Computed values

Calculations on hexagonal GaHgLa (space group #194) with OFR2 yield a DOS within ~0.2 eV of E_F of 0.695 states/eV per atom. Calculations on trigonal VTaHf5C3 (space group #156) with r2SCAN meta-GGA yield an average volume per atom of 16.1 Å3/atom. With rVV10, we obtain for rhombohedral Sn2Ca3GeF18 (space group #155) (on the lattice of Sr3Sn2GeF18) a computed VBM–CBM gap of 4.95 eV. With DFT-LDA, we obtain for full-Heusler GaCo2Zr (space group #225) a DOS within ~0.2 eV of E_F of 0.937 states/eV per atom and a Fermi velocity averaged over the Fermi surface of 2.440 10⁵ m/s. Calculations on rhombohedral HfGaAlMgO6 (space group #146) with WC (remark: doubtful: it includes the strain energy of another functional's geometry) yield a heat of formation of -2.81 eV/atom. With DFT (PBEsol), we obtain for Nb2MnAu9 (space group P4/mmm) a lattice constant a of 4.134 Å, a density of 16.27 g/cc and a mean distance to the closest neighbouring atom of 2.871 Å. With r2SCAN+D3(BJ), we obtain for monoclinic C10H16N2O3Te4 (space group #15) a density of 2.655 g/cc, a mean distance to the closest neighbouring atom of 1.240 Å, a lattice constant a of 26.77 Å, a lattice constant b of 4.314 Å, a unit cell dimension c of 16.14 Å and a conventional-cell β of 104.0 deg. Calculations on orthorhombic SnVS3Se (space group #46) (-2% biaxial strain in the (001) plane) with r2SCAN meta-GGA yield a computed VBM–CBM gap of 0.00 eV. Calculations on tetragonal NiPd4Fe4Mn (space group #99) with MS1 yield a DOS within ~0.2 eV of E_F of 0.579 states/eV per atom, a spin polarization ratio near the Fermi energy of -49.00 % and a max. atomic spin moment m_s of 3.734 Bohr magnetons. With DFT (PBEsol), we obtain for rhombohedral Hg3CdSe4 (space group #160) an average volume per atom of 28.8 Å3/atom. With PET-OMat-S (machine-learned potential), we obtain for orthorhombic PtNiCo2La2 (space group #44) a ΔE relative to the Pmma ordered structure (0% unlike pairs) of -47.50 meV atom⁻¹. With DFT (PBEsol), we obtain for rhombohedral CrNb3N4 (space group #166) (on the lattice of Hf3CrN4) a mean distance to the closest neighbouring atom of 2.179 Å and a mean distance d_avg of the 6 nearest atoms from the Nb site of 2.218 Å.